Calculated properties

## RuTi [Pm-3m], Be migration by the vacancy mechanism, on Ru's site, paired with a vacancy of Ru
RPBE on r2SCAN geometries results
remark: not checked against measurements; a structure wasn't relaxed in its final electronic state
solute–vacancy binding enthalpy at 0 K (positive when the pair is bound): 0.00 eV